{"formula": "monoclinic intermetallic TaMo₂Cu₂Al₆", "sg": "Cm, No. 8", "case": "neutral Ta_Mo (next to 8 Al, 3 Cu and 1 Mo), supercell of 33 atoms", "xc": "DFT (PBE)", "mean radial shift ⟨Δr⟩ of the defect's first neighbours (negative if inward) [Å]": 0.022, "largest host-atom relaxation distance [Å]": 0.064}
{"formula": "R8 Si", "sg": "R-3", "case": "neutral Si vacancy (site 2 of 2), under -1% of biaxial strain in the (0001) plane, 32-atom cell", "xc": "DFT (PBEsol)", "mean radial shift ⟨Δr⟩ of the defect's first neighbours (negative if inward) [Å]": -0.004, "largest host-atom relaxation distance [Å]": 0.740}
{"formula": "GaAlN2", "sg": "P3m1", "case": "neutral Ga vacancy (site 2 of 2), 32-atom cell", "xc": "DFT (PBEsol)", "mean radial shift ⟨Δr⟩ of the defect's first neighbours (negative if inward) [Å]": 0.177, "largest host-atom relaxation distance [Å]": 0.189}
{"formula": "trigonal palladium silicide (Pd₂Si)", "sg": "P31m, No. 157", "case": "neutral Pd_Si (site 2 of 2), supercell of 27 atoms", "xc": "DFT-LDA", "mean radial shift ⟨Δr⟩ of the defect's first neighbours (negative if inward) [Å]": 0.116, "largest host-atom relaxation distance [Å]": 0.281}
{"formula": "half-Heusler ScNiSb", "sg": "F-43m", "case": "neutral Sb vacancy, 48-atom cell", "xc": "r2SCAN meta-GGA", "mean radial shift ⟨Δr⟩ of the defect's first neighbours (negative if inward) [Å]": 0.130, "largest host-atom relaxation distance [Å]": 0.130}
{"formula": "rhombohedral SnBiSbTe₄", "sg": "R3m, No. 160", "case": "neutral V_Sb, supercell of 28 atoms", "xc": "rev-vdW-DF2", "mean radial shift ⟨Δr⟩ of the defect's first neighbours (negative if inward) [Å]": -0.012, "largest host-atom relaxation distance [Å]": 0.198}
{"formula": "trigonal barium cadmium aluminum silicide (BaCdAlSi₂)", "sg": "P3m1, No. 156", "case": "neutral V_Si (next to 1 Al and 3 Cd), supercell of 30 atoms", "xc": "DFT (PBE)", "mean radial shift ⟨Δr⟩ of the defect's first neighbours (negative if inward) [Å]": -0.133, "largest host-atom relaxation distance [Å]": 0.219}
{"formula": "rhombohedral Hf₂Zr₂C₃N", "sg": "R-3m, No. 166", "case": "neutral V_Hf, supercell of 32 atoms", "xc": "r2SCAN meta-GGA", "mean radial shift ⟨Δr⟩ of the defect's first neighbours (negative if inward) [Å]": 0.123, "largest host-atom relaxation distance [Å]": 0.145}
{"formula": "La2Au3Sb", "sg": "Pmm2", "case": "neutral Au vacancy (next to 1 Au and 2 Sb), under +1% of biaxial strain in the (001) plane (on the ordered crystal's own axes), 24-atom cell", "xc": "DFT (PBE)", "mean radial shift ⟨Δr⟩ of the defect's first neighbours (negative if inward) [Å]": -0.208, "largest host-atom relaxation distance [Å]": 0.232}
{"formula": "trigonal Al₂BAs₃", "sg": "P3m1, No. 156", "case": "neutral V_Al (site 2 of 2), supercell of 24 atoms", "xc": "DFT (PBEsol)", "mean radial shift ⟨Δr⟩ of the defect's first neighbours (negative if inward) [Å]": -0.284, "largest host-atom relaxation distance [Å]": 0.354}
{"formula": "monoclinic ordered Hf₀.₅Ti₀.₅O₂", "sg": "Pc, No. 7", "case": "neutral V_O (site 1 of 4), supercell of 24 atoms", "xc": "DFT (PBE)", "mean radial shift ⟨Δr⟩ of the defect's first neighbours (negative if inward) [Å]": 0.011, "largest host-atom relaxation distance [Å]": 0.096}
{"formula": "tetragonal lanthanum niobium oxide (LaNbO₄)", "sg": "I4₁/a, No. 88", "case": "neutral V_La, supercell of 24 atoms", "xc": "DFT (PBEsol)", "mean radial shift ⟨Δr⟩ of the defect's first neighbours (negative if inward) [Å]": 0.199, "largest host-atom relaxation distance [Å]": 0.413}
{"formula": "Ti3HfCN3", "sg": "R3m", "case": "neutral Hf vacancy, 32-atom cell", "xc": "DFT (PBE)", "mean radial shift ⟨Δr⟩ of the defect's first neighbours (negative if inward) [Å]": 0.062, "largest host-atom relaxation distance [Å]": 0.101}
{"formula": "MoN", "sg": "P63/mmc", "case": "neutral Mo vacancy (site 2 of 2), 32-atom cell", "xc": "DFT (PBEsol)", "mean radial shift ⟨Δr⟩ of the defect's first neighbours (negative if inward) [Å]": 0.004, "largest host-atom relaxation distance [Å]": 0.091}
{"formula": "Cu2InAlO4", "sg": "P-3m1", "case": "neutral In-on-Al antisite, 32-atom cell", "xc": "DFT (PBE)", "mean radial shift ⟨Δr⟩ of the defect's first neighbours (negative if inward) [Å]": 0.162, "largest host-atom relaxation distance [Å]": 0.168}
{"formula": "monoclinic ordered Zr₀.₂₅Ti₀.₇₅O₂", "sg": "Cm, No. 8", "case": "neutral V_Zr, supercell of 48 atoms", "xc": "DFT (PBE)", "mean radial shift ⟨Δr⟩ of the defect's first neighbours (negative if inward) [Å]": 0.220, "largest host-atom relaxation distance [Å]": 1.275}
{"formula": "trigonal Mo₄SSeTe₆", "sg": "P3m1, No. 156", "case": "neutral V_Te (site 6 of 6), supercell of 36 atoms", "xc": "rev-vdW-DF2", "mean radial shift ⟨Δr⟩ of the defect's first neighbours (negative if inward) [Å]": 0.003, "largest host-atom relaxation distance [Å]": 0.051}
{"formula": "hexagonal hafnium molybdenum nitride (HfMoN₂)", "sg": "P-6m2, No. 187", "case": "neutral V_N (next to 3 Hf and 2 Mo), supercell of 32 atoms", "xc": "DFT (PBEsol)", "mean radial shift ⟨Δr⟩ of the defect's first neighbours (negative if inward) [Å]": -0.055, "largest host-atom relaxation distance [Å]": 0.113}
{"formula": "monoclinic ordered NbAs₀.₂₅P₀.₇₅", "sg": "Cm, No. 8", "case": "neutral V_P (site 2 of 3), supercell of 24 atoms", "xc": "DFT (PBE)", "mean radial shift ⟨Δr⟩ of the defect's first neighbours (negative if inward) [Å]": 0.019, "largest host-atom relaxation distance [Å]": 0.047}
{"formula": "InGa2AlO6", "sg": "Cm", "case": "neutral O vacancy (next to 2 Ga), 30-atom cell", "xc": "DFT (PBEsol)", "mean radial shift ⟨Δr⟩ of the defect's first neighbours (negative if inward) [Å]": -0.202, "largest host-atom relaxation distance [Å]": 0.211}
{"formula": "monoclinic Pt₂Ni₆GeSi₃", "sg": "Pm, No. 6", "case": "neutral V_Pt (next to 7 Ni, 1 Pt and 5 Si), supercell of 24 atoms", "xc": "DFT (PBEsol)", "mean radial shift ⟨Δr⟩ of the defect's first neighbours (negative if inward) [Å]": -0.064, "largest host-atom relaxation distance [Å]": 0.297}
{"formula": "trigonal tin germanide (SnGe₅)", "sg": "P3m1, No. 156", "case": "neutral V_Ge (site 5 of 5), supercell of 24 atoms", "xc": "r2SCAN meta-GGA", "mean radial shift ⟨Δr⟩ of the defect's first neighbours (negative if inward) [Å]": -0.271, "largest host-atom relaxation distance [Å]": 0.294}
{"formula": "tetragonal Sn₃Si₄Ge₇", "sg": "I-4m2, No. 119", "case": "neutral V_Ge (site 1 of 4), supercell of 28 atoms", "xc": "DFT (PBE)", "mean radial shift ⟨Δr⟩ of the defect's first neighbours (negative if inward) [Å]": -0.141, "largest host-atom relaxation distance [Å]": 1.168}
{"formula": "tetragonal Li₂PbGeS₄", "sg": "I-42m, No. 121", "case": "neutral V_Li, supercell of 32 atoms", "xc": "r2SCAN meta-GGA", "mean radial shift ⟨Δr⟩ of the defect's first neighbours (negative if inward) [Å]": 0.003, "largest host-atom relaxation distance [Å]": 0.256}